Simulation summary

harmonic transition-state theory on optB88-vdW//rev-vdW-DF2 predicts that Mo(NH3)(CO)2* → Mo(CO)2* + NH3* on the Mo/N-terminated β-Mo2N(001) surface (remark: the same calculation in rev-vdW-DF2 missed its lab check on barriers; the surface itself rearranges) has a log10(k_f/s⁻¹) at 200 °C of 0.6, a log10(k_f/s⁻¹) at 300 °C of 3.0 and a log10(k_f/s⁻¹) at 400 °C of 4.6.

harmonic transition-state theory on rev-vdW-DF2 gives the reaction CH3CH(CH)CH3* → CH3CH(C)CH3* + H* on Al/Co-terminated CoAl(110) (remark: this method missed its lab check on barriers) a log10(k_f/s⁻¹) at 200 °C of 13.0, a log10(k_f/s⁻¹) at 300 °C of 13.0, a log10(k_f/s⁻¹) at 400 °C of 13.0 and a log10 of the reverse rate constant in s⁻¹ at 300 °C, per site at unit coverages of 5.9.